Calculated properties

gallium oxide (Ga2O3) (No. 12), β-gallia-type structure, axes b < c < a, β = 104°, in compression along [001], other stresses relaxed
functional: r2SCAN
remark: past the first instability in r2SCAN
interatomic distance of the most elongated Ga-O neighbor pair at 12% strain in compression: 2.035 Å
interatomic distance of the most elongated Ga-O neighbor pair at 14% strain in compression: 2.060 Å
interatomic distance of the most elongated Ga-O neighbor pair at 16% strain in compression: 2.088 Å
interatomic distance of the most elongated Ga-O neighbor pair at 18% strain in compression: 2.120 Å
interatomic distance of the most elongated Ga-O neighbor pair at 20% strain in compression: 2.153 Å
interatomic distance of the most elongated Ga-O neighbor pair at 22% strain in compression: 2.188 Å